Computed values

* F-terminated Si(100)-(2×1) (one F per dimer atom), one impact of a neutral 50 eV Ar atom, 0° incidence (along the normal), aimed 0.1 Å from the top Si atom, passing an F 1.5 Å above the top at 0.59 Å and an Si at the top at 0.10 Å, slab temperature 0 K: PBEsol on r²SCAN geometries (remark: not checked against measurements; one trajectory, not a mean) permanent energy change of the relaxed substrate and any sputtered or scattered species at rest, referenced to the unbombarded substrate and free projectile 3.30 eV
* (101)-oriented α-cristobalite SiO2 with surface chlorine at an areal density of 4.9 × 10¹⁴ cm⁻², one impact of a neutral 25 eV Ar atom, 0° incidence (along the normal), aimed 0.1 Å from the top Si atom, passing an Cl 1.9 Å above the top at 0.79 Å and an Si at the top at 0.10 Å, slab temperature 0 K: r²SCAN (remark: not checked against measurements; one trajectory, not a mean) permanent energy change of the relaxed substrate and any sputtered or scattered species at rest, referenced to the unbombarded substrate and free projectile 4.66 eV
* HfO2(-111) (monoclinic, fluorinated, 18.3 F/nm²), one impact of a neutral 75 eV Ar atom, incident along the normal, aimed at a point 0.1 Å from the middle of the widest gap between the top atoms, on a line that passes 1.73 Å from F 1.0 Å above the top and 1.85 Å from F 0.3 Å above the top, slab at 0 K: r²SCAN+rVV10 on r²SCAN geometries (remark: not checked against measurements; an atom too slow to escape was removed all the same; one trajectory, not a mean) permanent energy change of the relaxed substrate and any sputtered or scattered species at rest, referenced to the unbombarded substrate and free projectile 9.68 eV